crystal  space group  theory  remark  energy of mixing ΔE_mix (reference states: In2Te and Tl2Te, both in space group P63/mmc) [meV per atom]
In7TlTe4  Cm  r2SCAN meta-GGA  doubtful: it includes the strain energy of another functional's geometry  3.385